Sr2AsH (P4/mmm), -2% biaxial strain in the (001) plane | DFT-PBE (remark: doubtful) | DOS near E_F (about ±0.2 eV): 0.034 states/eV per atom
Ta2WMo2 (#69), -1.6% [001] uniaxial strain | DFT-PBEsol | DOS near E_F (about ±0.2 eV): 0.544 states/eV per atom | total energy per atom referenced to zero strain: 3.607 meV atom⁻¹ | tension-positive uniaxial stress: -4.423 GPa
Co2PdNiGe4 (#6), biaxially strained by +0.75% in the (001) plane | DFT-r2SCAN | DOS near E_F (about ±0.2 eV): 0.376 states/eV per atom
Cu2Ge2Se3Te (Pm), on the lattice of Sn2Ge2Se3Te | DFT (LDA) | DOS near E_F (about ±0.2 eV): 0.530 states/eV per atom
CrAs (P63/mmc) | DFT-PBE | DOS near E_F (about ±0.2 eV): 0.596 states/eV per atom | Fermi velocity averaged over the Fermi surface: 4.207 10⁵ m/s | spin polarisation of the electronic states near the Fermi level: 26.06 % | max. atomic spin moment m_s: 2.539 μ_B [measured: CrAs (MnP type, Pnma): ordered moment 1.67 μB (for Cr, double helix)]
Ni3Au3Sn2 (#6) | WC | DOS near E_F (about ±0.2 eV): 0.480 states/eV per atom
rock-salt VN (Fm-3m) | DFT-PBE | DOS near E_F (about ±0.2 eV): 0.882 states/eV per atom
RuCo (#12), +0.75% [010] uniaxial strain | DFT-PBE | DOS near E_F (about ±0.2 eV): 1.287 states/eV per atom | Fermi velocity averaged over the Fermi surface: 3.073 10⁵ m/s | spin polarisation of the electronic states near the Fermi level: 7.75 % | max. atomic spin moment m_s: 1.031 μ_B | total energy per atom referenced to zero strain: 0.620 meV atom⁻¹ | tension-positive uniaxial stress: 2.348 GPa
WRuO4 (#65), biaxially strained by -2.25% in the (100) plane | DFT-PBEsol | DOS near E_F (about ±0.2 eV): 0.434 states/eV per atom | total energy per atom referenced to zero strain: 23.69 meV atom⁻¹ | direction-averaged in-plane stress σ_ip (positive for tension): -16.38 GPa
Cd3Zn2S5 (I4/mmm) | DFT-PBEsol (remark: doubtful) | DOS near E_F (about ±0.2 eV): 0.097 states/eV per atom
VMoS2Te2 (#187), lattice fixed to that of WMoS2Te2 | DFT (LDA) | DOS near E_F (about ±0.2 eV): 0.690 states/eV per atom | max. atomic spin moment m_s: 0.000 μ_B
TiN | DFT-PBEsol | DOS near E_F (about ±0.2 eV): 0.401 states/eV per atom | Fermi velocity averaged over the Fermi surface: 7.365 10⁵ m/s | Hill shear modulus: 201.7 GPa | VRH Young's modulus: 494.9 GPa | second-order elastic constant C11: 644.0 GPa | second-order elastic constant C12: 131.2 GPa [measured: shear modulus 173 GPa (Brillouin scattering), Young's modulus 440 GPa, C11 625 GPa (cubic), C12 171 GPa (cubic)]
TaTi4N5 (#187) | DFT-PBE | DOS near E_F (about ±0.2 eV): 0.572 states/eV per atom | spin polarisation of the electronic states near the Fermi level: 16.55 % | max. atomic spin moment m_s: 0.547 μ_B
ordered TaGe0.5Si1.5 (#38) | BLYP | DOS near E_F (about ±0.2 eV): 0.310 states/eV per atom
ordered Sn0.125Ge0.625Si0.25 (#156), -1.5% strain along the [0001] axis, no transverse cell relaxation | DFT-PBEsol | DOS near E_F (about ±0.2 eV): 0.095 states/eV per atom
Ba2BiTaO6 (#123), under an applied pressure of 16 GPa | WC | DOS near E_F (about ±0.2 eV): 0.116 states/eV per atom
NbW2Si6 (Fmmm), +1% uniaxial strain along [001] | DFT-PBE | DOS near E_F (about ±0.2 eV): 0.268 states/eV per atom
VCl (#225) | LDA (VWN) (remark: not the ground state) | DOS near E_F (about ±0.2 eV): 1.687 states/eV per atom | Fermi velocity averaged over the Fermi surface: 2.505 10⁵ m/s | spin polarisation of the electronic states near the Fermi level: 79.72 % | max. atomic spin moment m_s: 2.718 μ_B
Na2Re2AsP (P4mm), -1.5% biaxial strain in the (001) plane | DFT-r2SCAN | DOS near E_F (about ±0.2 eV): 0.443 states/eV per atom
NbSbBr (P3m1), +1% biaxial strain in the (0001) plane | r2SCAN+rVV10 | DOS near E_F (about ±0.2 eV): 0.718 states/eV per atom | Fermi velocity averaged over the Fermi surface: 3.489 10⁵ m/s
AlB2-type YB2, biaxially strained by +1% in the (0001) plane | DFT-PBEsol | DOS near E_F (about ±0.2 eV): 0.325 states/eV per atom | Fermi velocity averaged over the Fermi surface: 6.023 10⁵ m/s
TiPd (R-3m) | AM05 (remark: doubtful) | DOS near E_F (about ±0.2 eV): 1.267 states/eV per atom
TaMoSe4, two-dimensional structure | DFT (LDA) | DOS near E_F (about ±0.2 eV): 0.626 states/eV per atom
LaPdCdCu (#216) | DFT-PBE | DOS near E_F (about ±0.2 eV): 0.532 states/eV per atom | Fermi velocity averaged over the Fermi surface: 5.553 10⁵ m/s
ZrNiSi2 (#31), biaxially strained by -1.5% in the (100) plane | DFT-PBEsol | DOS near E_F (about ±0.2 eV): 0.279 states/eV per atom | total energy per atom referenced to zero strain: 5.146 meV atom⁻¹ | direction-averaged in-plane stress σ_ip (positive for tension): -4.062 GPa
CdCu2 (#139), lattice fixed to that of ScCu2 | r2SCAN+rVV10 | DOS near E_F (about ±0.2 eV): 0.289 states/eV per atom | Fermi velocity averaged over the Fermi surface: 12.74 10⁵ m/s
Ga3AlAsSb3 (#156), biaxially strained by -2% in the (10-10) plane | DFT-PBEsol | DOS near E_F (about ±0.2 eV): 0.035 states/eV per atom
CsBaSb4 (Pm), +1% biaxial strain in the (100) plane, other dimensions held | revPBE+D3(BJ) | DOS near E_F (about ±0.2 eV): 0.289 states/eV per atom | total energy per atom referenced to zero strain: 1.168 meV atom⁻¹ | direction-averaged in-plane stress σ_ip (positive for tension): 0.473 GPa
Li2AuPtCd4 (#160) | RPBE | DOS near E_F (about ±0.2 eV): 0.286 states/eV per atom
Ni2CuSn (R3m), -2% biaxial strain in the (0001) plane | DFT-PBE | DOS near E_F (about ±0.2 eV): 0.441 states/eV per atom
bcc In | DFT-r2SCAN | DOS near E_F (about ±0.2 eV): 0.441 states/eV per atom | Fermi velocity averaged over the Fermi surface: 15.82 10⁵ m/s | second-order elastic constant C11: 37.22 GPa | second-order elastic constant C12: 42.09 GPa | second-order elastic constant C44: 6.50 GPa
CrS (#194) | DFT (LDA) | DOS near E_F (about ±0.2 eV): 1.204 states/eV per atom | Fermi velocity averaged over the Fermi surface: 1.841 10⁵ m/s | max. atomic spin moment m_s: 1.512 μ_B [measured: CrS (monoclinic, C2/c): ordered moment 3.4 μB (for Cr, neutron diffraction)]